DFT results

Calculations on Zn substituting for Cu in TaNb4Cu4Si4 (I4/m) (1 in 8) with DFT-LDA yield a near-Fermi-level density of states (DOS, window half-width ≈ 0.4 eV) of 0.325 states/eV per atom.